{"compound": "RuZnSbO6", "space_group": "P4_2nm", "system": "Mössbauer signal from 99Ru nuclei", "method": "r2SCAN meta-GGA", "isomer shift against Ru metal (Ru) [mm/s]": 0.02, "quadrupole coupling (Ru) [mm/s]": 0.19, "field gradient Vzz (Ru) [×10²¹ V/m²]": 2.40, "field gradient's asymmetry (Ru)": 0.35}
{"compound": "intermetallic La4Ru2Zn", "space_group": "R-3m", "system": "Mössbauer signal from 99Ru nuclei", "method": "r2SCAN meta-GGA", "isomer shift against Ru metal (Ru) [mm/s]": 0.26, "quadrupole coupling (Ru) [mm/s]": -0.94, "field gradient Vzz (Ru) [×10²¹ V/m²]": -12.2, "field gradient's asymmetry (Ru)": 0.00}
{"compound": "intermetallic Ru2Rh9Pt", "space_group": "P4/mmm", "system": "Mössbauer signal from 99Ru nuclei", "method": "r2SCAN meta-GGA", "isomer shift against Ru metal (Ru) [mm/s]": -0.08, "quadrupole coupling (Ru) [mm/s]": -0.06, "field gradient Vzz (Ru) [×10²¹ V/m²]": -0.71, "field gradient's asymmetry (Ru)": 0.00}
{"compound": "intermetallic YRuGa3", "space_group": "Pm-3m", "system": "Mössbauer signal from 99Ru nuclei", "method": "r2SCAN meta-GGA", "isomer shift against Ru metal (Ru) [mm/s]": -0.42, "quadrupole coupling (Ru) [mm/s]": 0.22, "field gradient Vzz (Ru) [×10²¹ V/m²]": 2.90, "field gradient's asymmetry (Ru)": 0.00}
{"compound": "intermetallic Zr2RuPd", "space_group": "P4/mmm", "system": "Mössbauer signal from 99Ru nuclei", "method": "r2SCAN meta-GGA", "isomer shift against Ru metal (Ru) [mm/s]": 0.02, "quadrupole coupling (Ru) [mm/s]": 0.19, "field gradient Vzz (Ru) [×10²¹ V/m²]": 2.46, "field gradient's asymmetry (Ru)": 0.00}
{"compound": "RbLiRuCl6", "space_group": "P312", "system": "99Ru Mössbauer spectrum", "method": "r2SCAN+rVV10", "isomer shift against Ru metal (Ru) [mm/s]": -0.39, "quadrupole coupling (Ru) [mm/s]": -1.66, "field gradient Vzz (Ru) [×10²¹ V/m²]": -21.4, "field gradient's asymmetry (Ru)": 0.00}
{"compound": "CoRuF5 (cobalt ruthenium fluoride)", "space_group": "C2/c", "system": "Mössbauer signal from 99Ru nuclei", "method": "r2SCAN meta-GGA", "isomer shift against Ru metal (Ru) [mm/s]": -0.79, "quadrupole coupling (Ru) [mm/s]": -1.45, "field gradient Vzz (Ru) [×10²¹ V/m²]": -18.7, "field gradient's asymmetry (Ru)": 0.33}
{"compound": "intermetallic FeRuIr2", "space_group": "I4/mmm", "system": "Mössbauer signal from 99Ru nuclei", "method": "r2SCAN meta-GGA", "isomer shift against Ru metal (Ru) [mm/s]": -0.16}